crystal  space group  system  method  remark  result
tetragonal CrTiZrN<sub>3</sub>  I4mm, #107  O on the N site (next to 4 Cr, 1 Ti and 1 Zr), substitution level 1/15  PBEsol  -  ΔE<sub>sub</sub> -1.53 eV
tetragonal NbPd<sub>9</sub>Al<sub>2</sub>  P4/mmm, #123  neutral missing Al atom, 48-atom supercell  mTASK  -  N(E) within ~0.4 eV of E<sub>F</sub> 0.497 states/eV per atom
trigonal Y<sub>3</sub>Zr<sub>2</sub>N<sub>4</sub>  P-3m1, #164  neutral missing Y atom (6-fold site), 36-atom supercell, referenced to the pure elements  LDA  doubtful: it includes the strain energy of another functional's geometry  E<sub>form</sub> 5.35 eV
double perovskite strontium aluminum tantalate  Fm-3m, #225  -  RS-DDH  -  computed widest gap in the density of states around E<sub>F</sub> 5.987 eV; computed E<sub>gap</sub> (HOMO-LUMO) 5.987 eV
Zr2Cu2Zn  P4/mbm  neutral Zn vacancy, 30-atom cell  HSE06  -  N(E) within ~0.4 eV of E<sub>F</sub> 0.692 states/eV per atom
monoclinic FrCuAs  C2/m, #12  -  r²SCAN  -  cell volume per atom 32.6 Å3/atom
W<sub>4</sub>MoS<sub>6</sub>Te<sub>4</sub>  -  Cl on the S site (site 2 of 6) in a sheet, substitution level 1/18  PBEsol  doubtful  computed widest gap in the density of states around E<sub>F</sub> 1.300 eV
rhombohedral Cr<sub>2</sub>C (dichromium carbide)  R-3m, #166  (11-20)-oriented surface, d<sub>slab</sub> = 4.1 Å  r²SCAN  doubtful: it includes the strain energy of another functional's geometry  specific surface energy 3.32 J/m2
hexagonal NbAu<sub>2</sub>  P6/mmm, #191  Li on the Nb site, substitution level 1/9  HSE06  doubtful  ΔE<sub>sub</sub> 0.05 eV
cubic ErTl  Pm-3m, #221  -  PBEsol+SOC  -  net magnetization 1.13 Bohr magnetons per atom
monoclinic Ru<sub>4</sub>IrRh<sub>3</sub>Co<sub>2</sub>  C2, #5  -  PET-OMat-S (machine-learned potential)  -  ΔE<sub>f</sub> 0.07 eV per atom
rhombohedral K<sub>5</sub>AuBi<sub>2</sub>  R-3m, #166  Cs on the K site (next to 6 Bi and 8 K), substitution level 1/20  PBEsol+D3(BJ)  -  computed E<sub>gap</sub> (HOMO-LUMO) 0.186 eV
monoclinic Zn<sub>2</sub>Ti<sub>3</sub>O<sub>8</sub>  C2/m, #12  -  HSE06  -  computed widest gap in the density of states around E<sub>F</sub> 3.937 eV; computed E<sub>gap</sub> (HOMO-LUMO) 3.937 eV
rhombohedral Sc<sub>2</sub>Ir<sub>3</sub>Sn<sub>2</sub>  R3m, #160  neutral Sn-on-Ir antisite defect (site 2 of 3), 28-atom supercell  SOGGA  -  N(E) within ~0.4 eV of E<sub>F</sub> 0.310 states/eV per atom
MgTeMoO6  P21212  sheet, 2 layers  rVV10  -  cleavage energy E<sub>cl</sub> 0.55 J/m2
monoclinic In<sub>4</sub>Ga<sub>4</sub>SSe<sub>7</sub>  Cm, #8  neutral missing In atom (site 2 of 4), 48-atom supercell  LDA  doubtful  total spin magnetic moment of the cell 0.106 Bohr magnetons; largest single-site spin moment (m<sub>max</sub>) 0.041 Bohr magnetons
orthorhombic TaTe<sub>5</sub>  Cmcm, #63  nanosheet, 1 layer thick  optB88-vdW  doubtful: it includes the strain energy of another functional's geometry  ΔE<sub>f</sub> 0.01 eV per atom
(10-11) rhombohedral Cr<sub>2</sub>Rh<sub>2</sub>C surface  R-3m, #166  d<sub>slab</sub> = 4.7 Å  PBEsol  doubtful  net magnetization 0.14 Bohr magnetons per atom
(010) orthorhombic Sc<sub>2</sub>NiAs surface  Amm2, #38  d<sub>slab</sub> = 7.3 Å  r²SCAN  -  N(E) within ~0.2 eV of E<sub>F</sub> 0.593 states/eV per atom
CuBiO<sub>3</sub>  -  (001) slab, ca. 13 Å thick, in the ordered crystal's own setting, outermost Bi sites occupied by As  PBEsol+D3(BJ)  -  VBM depth below vacuum 6.29 eV
orthorhombic Pb<sub>3</sub>CdSSe<sub>3</sub>  Imm2, #44  nanosheet, 1 layer thick  r²SCAN+rVV10  -  conduction-band effective mass 0.24 m0
MgGaAlSe3Te  P1  neutral Ga-on-Al antisite, 35-atom cell, from the pure elements  optB88-vdW  doubtful: it includes the strain energy of another functional's geometry  E<sub>form</sub> 0.82 eV
Cs2VCl4Br2  I4/mmm  (100) surface, 11.0 Å film  r²SCAN  -  mean distance to the closest neighbouring atom 2.639 Å; slab thickness d between the centres of the outermost atoms 10.73 Å; shortest interatomic distance 2.272 Å
(001) orthorhombic Sc<sub>2</sub>InN<sub>3</sub> surface  Cmcm, #63  d<sub>slab</sub> = 4.5 Å  HSEsol  -  VBM depth below vacuum 4.72 eV